DFT results

L12 Rh3V by DFT-LDA -> wavenumber of the lowest-lying optical phonon at the Brillouin zone centre (negative if imaginary) 139.0 cm^-1
BaBO3 (#1), at 3 GPa by r²SCAN -> wavenumber of the lowest-lying optical phonon at the Brillouin zone centre (negative if imaginary) 61.79 cm^-1, mean electronic dielectric constant ε∞ 2.941, polarization-averaged long-wavelength refractive index 1.715
C40 WSi2, +1% uniaxial strain along [1-100], other dimensions held by MACE-MPA-0 (machine-learned potential) -> wavenumber of the lowest-lying optical phonon at the Brillouin zone centre (negative if imaginary) 117.1 cm^-1
Hf2PdN (R3m) by PET-OMAD-S (machine-learned potential) -> wavenumber of the lowest-lying optical phonon at the Brillouin zone centre (negative if imaginary) 87.05 cm^-1